At the DD-r2SCAN level, C at an interstitial site (C<sub>i</sub>) in m-HfO<sub>2</sub> (net spin 1 μB at charge +3 and 0 μB at charge +2, in a metastable form at charge +3) (remark: one charge is never the lowest (negative U)) shows a (+3/+2) defect level above the top of the valence band of 1.29 eV and a (+3/+2) defect level below the bottom of the conduction band of 5.29 eV.
According to BEEF-vdW on rev-vdW-DF2 geometries, an ordered monolayer of the phosphonic acid C11H25O3P (R-PO(OH)2 → RPO3H* + ½ H2, R = undecyl) on pristine Cu(100) (3.94 molecules per nm², 1 per cell) (remark: this kind of calculation missed its lab check; such changes were mostly too negative) has a work function shift ΔΦ on coating of -1.14 eV.
At the ωB97M-V//r2SCAN+rVV10 level, the etch step (*Si)3SiH + HF(g) + H2O(g) → (*Si)3SiF + H2(g) + H2O(g) (HF replacing H, with H2O as the proton's relay) on Si(111), with one H on each top Si atom (1.15 nm² cell) (remark: r2SCAN+rVV10 missed its lab check on barriers) shows an activation energy from the adsorbed state of 1.37 eV, a transition-state energy relative to the separated reactants of 0.75 eV and an E<sub>TS</sub> − E<sub>products</sub>(ads) of 1.95 eV.
At the HISS level, the B–vacancy complex (BGa–VGa) in wurtzite GaN (space group P6<sub>3</sub>mc) (net spin 2 μB at charge +1 and 3 μB at charge 0) (remark: the same atoms are lower as another defect; may be a broken-symmetry spin state; the spin is unsure; such values missed their lab check) shows a PL band width W(0 K) for electron capture by the +1 state of 0.32 eV and a full width at half maximum of the emission band at 0 K for hole capture at charge 0 of 0.43 eV.
According to HSE06 on r2SCAN geometries, an O atom (bonded to 2 In and 1 Zn; 3.28 Å from the defect) at interstitial H (charge +1; as a hydroxyl; nearest metals Ga at 2.6 Å, In at 2.6 Å, In at 2.6 Å, In at 3.0 Å and Zn at 3.2 Å) in amorphous In-Ga-Zn oxide (In:Ga:Zn = 3:1:1) (remark: such values missed their lab check; a learned potential made the glass) has a C_Q (e²qQ/h) of ¹⁷O of 4.72 MHz.
At the r2SCAN+rVV10 level, SiH3(NMe2) adsorbed on 4H-SiC(0001), with one OH on each top Si atom (coverage 1.02 per nm², intact) (remark: an idealized termination) shows a q<sub>ads</sub> (Bader, net) of 0.06 e and an adsorption-induced vacuum level shift of -0.29 eV.
At the RPBE ΔSCF on r2SCAN+rVV10 geometries level, a C atom (in C5MoO5; bonded to O and Mo, and to 3 Mo of the surface; one of 3 alike) of the adsorbed product of the step Mo(CO)6 → Mo(CO)5* + CO* on bare Mo(110) (coverage 0.89 per nm²) (remark: not checked against measurements; the product may have lower forms) shows a chemical shift ΔE<sub>b</sub> of the C 1s photoelectron line after adding the work function of the surface without adsorbates, taking C attached to O and Mo in gas-phase Mo hexacarbonyl as zero of -4.00 eV.
According to transition-state theory on r2SCAN+rVV10, the reaction MoF6 → MoF6* (between the inhibitors) at a full inhibitor layer of aniline (bound by aniline → C6H6N* + ½ H2; 4.5 per nm²) on bare (100) face of TiN (1.78 nm² cell, gas at 10 Pa) (remark: not checked against measurements; from a constrained structure, not a true saddle; the adsorbed precursor is ionized, so this holds only at about one per cell; the top may be a constrained point on the way into the layer; with estimated vibrations) has a log10(r<sub>net</sub> / s⁻¹) per site at 250 °C, competing reactions neglected of -3.8, a log10(r<sub>net</sub> / s⁻¹) per site at 400 °C, competing reactions neglected of -2.8 and a log10(r<sub>net</sub> / s⁻¹) per site at 550 °C, competing reactions neglected of -2.1.